Crystal & Symmetry & System & Functional & Result \\
\hline
monoclinic Ga19Pb2N9P12 & Cm & pair arrangement: intermediate & hybrid DFT (HSE06) & computed gap between filled and empty levels 0.017 eV \\
rhombohedral perovskite lanthanum aluminate & - & As dopant on an O site (AsO), substituted fraction x = 1/24 & LC-ωPBE & computed gap between filled and empty levels 6.202 eV; net spin moment of the cell 1 μB; largest spin moment on one atom 0.348 μB \\